DFT results

- BaDy2PdO5 (space group No. 127), N-on-O substitution, Wyck. 8k, x/a = 0.36, y/b = 0.86, z/c = 0.26: r2SCAN with HSE06 band edges PL band width W(300 K) for electron capture by the 0 state 0.51 eV
- RbSbBrF3(001) surface (space group No. 2), terminated by F over Rb, from the bulk band edges: r²SCAN E_vac − E_CBM 2.02 eV
- SrAgGa(11-22) surface (space group No. 187), terminated by SrAgGa over SrAgGa: r²SCAN direction-averaged surface stress (tensile positive) 0.4 N/m
- ScTaRu2(001) surface (space group No. 123), terminated by Sc over Ru: r²SCAN vacuum work function 3.51 eV
- HfO2 (space group Pbca), O migration by the vacancy mechanism, charge: -2, path: the easiest: r2SCAN on a learned potential's paths migration energy 0.73 eV
- AgCrSnS4 (space group Imma), (110) surface, ending in half a plane of Ag over S: r²SCAN atom-projected moment m of the Cr atoms closest to the surface 2.67 μB
- C18H18ClFeN (space group No. 2), neutral H vacancy, Wyckoff position 2i (0.25, 0.16, 0.52), H-rich limit: r2SCAN+rVV10 formation energy E_f 1.59 eV
- YGe0.75Co0.25 (space group Cmcm), random alloy: r²SCAN average first-neighbour Ge–Ge interatomic distance 2.63 angstrom, mean nearest-neighbor Ge–Co bond distance 2.53 angstrom, average first-neighbour Co–Co interatomic distance 2.26 angstrom